DFT results

According to DFT-PBEsol, CoPtNi2Si4 (Pm) has a near-Fermi-level density of states (DOS, window half-width ≈ 0.2 eV) of 0.267 states/eV per atom.
According to DFT (LDA), TaW2MoSe8 (Pmm2) (+2% biaxial strain in the (010) plane, other dimensions held) (remark: doubtful) has a near-Fermi-level density of states (DOS, window half-width ≈ 0.4 eV) of 0.255 states/eV per atom.